Within HSE06-D3(BJ)//r2SCAN+rVV10, the etch step (*Ge)SiH3 + HCl(g) → *GeH + SiH3Cl(g) (HCl breaking the last Si-Ge back bond) on H-terminated Ge(111) (one H per surface Ge atom) (in-plane cell area of 1.25 nm²) (remark: its k-points omit Γ, so the gap may be too wide) is found to have a calculated band gap of the thin slab before the reaction step, including surface states of 1.82 eV, a highest occupied level of the slab relative to the vacuum level before reaction of -4.87 eV, an E$_{LUMO}$ − E$_{vac}$ of the slab before reaction of -3.05 eV, a calculated thin-slab band gap including surface states at the transition state of 1.83 eV, a calculated post-step slab gap (thin slab, incl. surface states, free of gaseous products) of 1.82 eV and a slab HOMO energy vs. vacuum after reaction, with any gas-phase product removed of -4.87 eV.